Calculated properties

Calculations on Fr2NaRuF6 (Fm-3m) with r²SCAN yield a computed band gap Eg of 0.80 eV.
With r2SCAN shifted to the HSE06 gap, we obtain for TlLa(CO3)2 (C2/c) a n(0) of 1.78, an ion-clamped dielectric constant of 3.18, a 589 nm refractive index of 1.81, a static electronic birefringence of 0.137, a birefringence value (Δn) at λ = 589 nm of 0.146 and a Vd of 41.
Calculations on HfTiB3 (Cmcm) with r²SCAN yield a L* value of 75, a colour parameter a* of 0.00, a b* value of -1 and a chroma (C*ab) of 1.
Calculations on Fe4Zn (Fmmm) with r²SCAN yield a stiffness coefficient c44 of 35.4 GPa, a stiffness coefficient c55 of 92.2 GPa and a stiffness coefficient c66 of 118 GPa.
With r²SCAN, we obtain for Ba2SrCaPd (P4/mmm) a stiffness coefficient c11 of 33.6 GPa, a stiffness coefficient c12 of 9.9 GPa, a stiffness coefficient c13 of 11.4 GPa, a stiffness coefficient c33 of 31.6 GPa, a stiffness coefficient c44 of 10.7 GPa and a stiffness coefficient c66 of 7.4 GPa.
With r²SCAN, we obtain for Er7Ni2Te2 (Imm2) a Fermi-level DOS projected onto Er 5d orbitals (per eV per Er atom) of 0.82, a Fermi-level DOS projected onto Ni 3d orbitals (per eV per Ni atom) of 0.25, a Fermi-level DOS projected onto Te 5s orbitals (per eV per Te atom) of 0.010 and a Fermi-level DOS projected onto Te 5p orbitals (per eV per Te atom) of 0.057.
With r²SCAN, we obtain for La4CoNi2 (C2/m) a N(EF) of 0.68 per eV per atom.
With r²SCAN, we obtain for Y4MgRuCu2 (R-3m) an average Bader charge of Y of 1.40 e, an average Bader charge of Mg of 0.26 e, an average Bader charge of Ru of -2.34 e and an average Bader charge of Cu of -1.76 e.